DFT results

Formula	System	Functional	Remark	C_Q (e²qQ/h) of ⁷¹Ga [MHz]	EFG asymmetry parameter η
low-density a-InGaZnO₄ (ρ = 4.75 g/cm³)	Ga atom (bonded to 4 O at 1.83 to 1.87 Å), defect-free, quenched sample 8	r2SCAN	such values missed their lab check; a learned potential made the glass	23.7	0.53